Computed values

Compound & Case & Theory & Remark & Quadrupole coupling C_Q of ¹¹⁵In [MHz] \\
\hline
a-InGaZnO$_{4}$ (low density, 5.53 g/cc) & In atom (bonded to 5 O and 1 H; to 5 O without the defect; 2.30 Å from the defect) at interstitial H (charge -1; as H on metal; nearest metals In at 1.8 Å, In at 2.3 Å, Ga at 3.2 Å, Zn at 3.5 Å and Ga at 3.5 Å) & HSE06 on r2SCAN geometries & such values missed their lab check, which had only other elements; a learned potential made the glass; usually not the lowest form at this charge & 268 \\